Simulation summary

At the DFT-r2SCAN level, an W atom dissolved interstitially in amorphous Al3O3N (in charge state 0, mean value across supercells) (remark: a learned potential made the glass; charge or spin leaves the guest in some cells; an electronic state is unsure) shows a Bader charge of W (at the transition state of migration) of 0.25 e, a net spin moment (at the transition state of migration) of 1 μB, a distance from W to its nearest atom (at the transition state of migration) of 1.90 Å and a strain energy of the glass (at the transition state of migration) of 6.85 eV.
At the DFT-r2SCAN level, an added W atom in AlN2Ti (I4_1/amd) (ordered alloy, kick-out configuration on the Al site) shows a Bader charge of W of 1.51 e, a magnetic moment of W of 0.01 μB, a relaxation volume of 24.0 Å³ and a shortest W-N distance of 2.11 Å.
At the r2SCAN on r2SCAN+rVV10 geometries level, a W atom (in Cl2OW; bonded to O and 2 Cl, and to 3 Si and 3 Co of the surface) of reacted WOCl4 (split into Cl2OW (on Co and Si), Cl (on Si) and Cl (on Co and Si)) on clean CoSi2(111) surface with Si–Co–Si trilayer termination (surface coverage 0.91 nm⁻²) (remark: other products may be lower) shows a Bader charge of W (ground state) of 1.22 e, a Bader charge of W (with the core hole, counting its charge) of 0.64 e and an adsorbate's gain of Bader electrons with the core hole (which overstates the charge transfer) of 1.47.
According to DFT-r2SCAN, an W atom dissolved interstitially in amorphous Ta3N5 (charge state +3, averaged over the lowest-energy site in each cell) (remark: a learned potential made the glass; charge or spin leaves the guest in some cells; an electronic state is unsure) has a Bader charge of W of 2.34 e and a net spin moment of 1 μB.
At the r2SCAN on r2SCAN+rVV10 geometries level, a W atom (in Cl4W; bonded to 4 Cl, and to O of the surface) of the adsorbed product of the step O-H* + WCl5 → O-WCl4* + HCl on hydroxylated α-Al2O3(0001), with 15.3 bridging OH per nm² (coverage 0.73 per nm²) (remark: the product may have lower forms) shows a Bader charge of W (ground state) of 2.32 e and a local spin moment of W (ground state) of 0.81 μB.
At the r2SCAN on r2SCAN+rVV10 geometries level, a surface W atom (bonded to 10 W, and to P of the adsorbate; level with the adsorbate-free surface's top heavy atom; one of 3 alike) beside reacted PCl3 (split into P (on W) and 3 × Cl (on W)) on clean W(110) surface (surface coverage 0.88 nm⁻²) (remark: other products may be lower) shows a Bader charge of W (ground state) of 0.14 e, a Bader charge of W (with the core hole, counting its charge) of -0.47 e and a range of the initial-state W 4f7/2 shifts over the like atoms (highest less lowest) of 0.17 eV.
According to r2SCAN on r2SCAN+rVV10 geometries, a W atom (in F4HO2W; bonded to 4 F and O, and to O of the surface) of the adsorbed product of the step O-WF5* + H2O2 → O-WF4(OOH)* + HF (earlier: WF6 binds at O-H and loses F as HF) on (101) surface of α-cristobalite SiO2 with a single-silanol density of 4.9 nm⁻² (surface coverage 0.61 nm⁻²) (remark: the product may have lower forms) has a Bader charge of W (ground state) of 3.25 e.
According to DFT-r2SCAN, an added W atom in TiC (Fm-3m) (having taken the site of one Ti, which it pushed off) has a Bader charge of W of 1.89 e, a magnetic moment of W of 0 μB, a relaxation volume of 22.7 Å³ and a shortest W-C distance of 2.09 Å.
According to r2SCAN on r2SCAN+rVV10 geometries, a W atom (in F5W; bonded to 5 F, and to N of the surface) of the adsorbed product of the step WF6 → WF5* + F* on pristine GaN(10-10) (surface coverage 1.01 nm⁻²) (remark: the product may have lower forms) has a Bader charge of W (ground state) of 3.21 e.
At the DFT-r2SCAN level, tungsten incorporated on the hafnium sublattice next to strontium incorporated on the hafnium sublattice in ordered Hf0.5Zr0.5O2 (Pc) (polar orthorhombic phase, Hf and Zr in alternate (001) planes, charge 0, atom: W with 7 O at 1.79 to 2.24 Å, part of the defect) shows a Bader charge of W (ground state) of 3.03 e.
At the r2SCAN on r2SCAN+rVV10 geometries level, a W atom (in Cl3W; bonded to 3 Cl, and to 4 Si of the surface) of reacted WCl5 (split into Cl3W (on Si) and 2 × Cl (on Si)) on bare (100)-oriented silicon surface with asymmetric dimers in a primitive (2×2) pattern (surface coverage 0.85 nm⁻²) (remark: other products may be lower; less sure, as electrons probably drifted into a level that the hole pulls down) shows a Bader charge of W (with the core hole, counting its charge) of 0.81 e, a local spin moment of W (with the core hole) of 1.39 μB and an adsorbate's gain of Bader electrons with the core hole (which overstates the charge transfer) of 1.00.